DFT results

Crystal, Space group, Theory, Closest Ni–P contact distance [Å], Closest Ru–P contact distance [Å], Closest La–P contact distance [Å]
La3Ni2Ru2P4, P-3m1, r2SCAN meta-GGA, 2.29, 2.33, 3.05